Computed values

[PBEsol ΔSCF on r2SCAN+rVV10 geometries] amorphous HfO2 with 6.7 F per nm², surface Hf atom (bonded to 5 O and F, and to N of the adsorbate; 3.3 Å below the adsorbate-free surface's top heavy atom) beside intact adsorbed pyridine, coverage 0.84 per nm² (remark: its lab check passed, but had no case like this; one small patch, and a learned potential made the glass; the surface is metastable, as it has a lower form; its calibration, in a metal, may not carry over; less sure for a transition metal in a compound): core-level Hf 4f7/2 binding energy (from the vacuum level of the adsorbate-free surface, calibrated to one measured line) = 22.18 eV
[PBEsol ΔSCF on r2SCAN+rVV10 geometries] α-cristobalite SiO2(101) surface with 4.9 single silanol groups per nm², Hf atom (in C4H11HfO3; bonded to 3 O, and to 2 O of the surface) of the adsorbed product of the step O-Hf(OEt)3* + H2O → O-Hf(OH)(OEt)2* + EtOH (earlier: Hf(OEt)4 monomer binds at O-H and loses OEt as EtOH), coverage 0.61 per nm² (remark: its lab check passed, but had no case like this; its calibration, in a metal, may not carry over; the product may have lower forms; less sure for a transition metal in a compound): core-level Hf 4f7/2 binding energy (from the vacuum level of the adsorbate-free surface, calibrated to one measured line) = 21.91 eV